First-principles data

V2RhC (space group P63/mmc), (11-20) surface, 5.7 Å film; GGA-PBEsol; work function: 4.2 eV